Computed values

PBEsol ΔSCF on r²SCAN+rVV10 geometries gives a Cl atom (bonded to Mo, and to Hf of the surface; Cl-Mo 2.60 Å, Cl-surface Hf 2.65 Å) of intact adsorbed MoOCl4 on bare, unpassivated (-111) surface of the monoclinic polymorph of HfO2 (surface coverage 0.76 nm⁻²) (remark: its lab check passed, but had no case like this) a Cl 2p3/2 core-level binding energy (CLBE, from the surface's pre-adsorption vacuum level, aligned to one measured peak) of 203.79 eV.